First-principles data

According to r2SCAN+U, rhombohedral MgNi4O8 (R-3m) (remark: with a gain too small to trust) has a spin-spiral period length 2π/q of 16 Å, a departure from collinearity between the closest mutually rotated neighbouring moments in the spiral of 63 ° and a spin rotation per unit length along the spiral propagation direction of 224 ° per nm.

At the r2SCAN+U level, monoclinic Ag2Mn2Fe(PO4)3 (C2) (remark: with a gain too small to trust) shows a spin-spiral period length 2π/q of 12 Å, a departure from collinearity between the closest mutually rotated neighbouring moments in the spiral of 22 ° and a spin rotation per unit length along the spiral propagation direction of 306 ° per nm.

At the r2SCAN+U level, rhombohedral Li4Fe3AlO8 (R-3m) (remark: with a gain too small to trust) shows a spin-spiral period length 2π/q of 24 Å, a departure from collinearity between the closest mutually rotated neighbouring moments in the spiral of 44 ° and a spin rotation per unit length along the spiral propagation direction of 150 ° per nm.